First-principles data

Crystal, System, Method, Remark, Minimum Ir–Ir bond length [angstrom], max. Ir-Ir bond distance [angstrom], Ir–O(ads) bond length [angstrom]
Ir(111) surface with a 1/4 ML (2×2) oxygen overlayer in fcc hollow sites, "surface Ir atom (bonded to 9 Ir, and to O of the adsorbate; 1.2 Å below the adsorbate-free surface's top heavy atom; one of 2 alike) beside reacted CF3COOH (split into C2F3O2 (on Ir) and H (on O)), adsorbate coverage of 0.98 per nm²", r2SCAN+rVV10, other products may be lower, 2.66, 2.76, 2.11